Calculated properties

Mn4Fe2AlPb [I4/mmm, #139] by r2SCAN (remark: doubtful) -> θ_D from elastic constants 349.1 K